{"formula": "Ag1 Pd1 Zn2", "sg": "P4/mmm, No. 123", "case": "Cu incorporated on the Pd sublattice, 1 out of 8", "xc": "SevenNet-l3i5 (machine-learned potential)", "substitution energy [eV]": 1.02}
{"formula": "chalcopyrite AgGaS2", "sg": "I-42d", "case": "Lu substituting for Ag, 1 in 10", "xc": "PBEsol", "substitution energy [eV]": -0.53}
{"formula": "O4 P1 Tl3", "sg": "P63, No. 173", "case": "Si incorporated on the P sublattice, 1 out of 4", "xc": "mBEEF", "remark": "doubtful: it includes the strain energy of another functional's geometry", "substitution energy [eV]": 1.44}
{"formula": "Ga5AlSb6", "sg": "Pmm2", "case": "Si substituting for Al, 1 in 4", "xc": "LDA", "remark": "doubtful: it includes the strain energy of another functional's geometry", "substitution energy [eV]": 1.18}
{"formula": "Ag1 Al6 Cu3", "sg": "P3m1, No. 156", "case": "Pd incorporated on the Cu sublattice (site 1 of 3), 1 out of 12", "xc": "r2SCAN", "remark": "doubtful", "substitution energy [eV]": -1.75}
{"formula": "Ga1 Pd1 Sr1 Zn1", "sg": "R3m, No. 160", "case": "La incorporated on the Sr sublattice, 1 out of 8", "xc": "HSE06", "substitution energy [eV]": -0.39}
{"formula": "As2 Bi1 S4", "sg": "P1, No. 1", "case": "Ge incorporated on the Bi sublattice (site 1 of 2), 1 out of 4", "xc": "PBEsol", "substitution energy [eV]": 0.65}
{"formula": "As2 W1", "sg": "C2/m, No. 12", "case": "Ga incorporated on the W sublattice, 1 out of 12", "xc": "PBEsol", "substitution energy [eV]": 1.47}
{"formula": "Ir4 Si5", "sg": "P21/m, No. 11", "case": "Sn incorporated on the Ir sublattice (next to 3 Ir and 7 Si), 1 out of 16", "xc": "HSE06", "remark": "doubtful: it includes the strain energy of another functional's geometry", "substitution energy [eV]": 4.80}
{"formula": "Al1 Hf1 Ni1 Pd1", "sg": "P63mc, No. 186", "case": "Cu incorporated on the Ni sublattice, 1 out of 8", "xc": "PET-OMat-S (machine-learned potential)", "substitution energy [eV]": 0.55}
{"formula": "LN-type ZnTiO3", "case": "Cr incorporated on the Ti sublattice, 1 out of 8", "xc": "vdW-DF2", "remark": "doubtful: it includes the strain energy of another functional's geometry", "substitution energy [eV]": 4.06}
{"formula": "As1 Mg2 P3 Si2", "sg": "C2, No. 5", "case": "Sb incorporated on the P sublattice (site 2 of 2), 1 out of 12", "xc": "AM05", "remark": "doubtful: it includes the strain energy of another functional's geometry", "substitution energy [eV]": 1.02}
{"formula": "Ga4 Nb5", "sg": "P63/mcm, No. 193", "case": "In incorporated on the Ga sublattice (9-fold site), 1 out of 16", "xc": "MS0", "remark": "doubtful: it includes the strain energy of another functional's geometry", "substitution energy [eV]": 1.09}
{"formula": "β-Y2Si2O7", "case": "Rh incorporated on the Si sublattice, 1 out of 6", "xc": "HSE06", "substitution energy [eV]": 9.21}
{"formula": "Mn4N3", "sg": "I4/mmm", "case": "Cr substituting for Mn (5-fold site), 1 in 20", "xc": "PBEsol", "substitution energy [eV]": -0.33}
{"formula": "Ba2InGa3Ge4", "sg": "P-4m2", "case": "Cd substituting for In, 1 in 4", "xc": "SOGGA", "remark": "doubtful: it includes the strain energy of another functional's geometry", "substitution energy [eV]": -0.16}